Simulation summary

r2SCAN+rVV10 gives trisilylamine adsorbed on Ir(111), with a quarter layer of O in fcc hollows (2×2) (coverage 0.98 per nm², intact) (remark: at best metastable, as a reacted form is lower in r2SCAN+rVV10) a min. d(N–Ir), adsorbate N to surface Ir of 2.37 Å, a largest change in Si–N bond distance upon adsorption of 0.079 Å and a largest change in Si–H bond distance upon adsorption of -0.010 Å.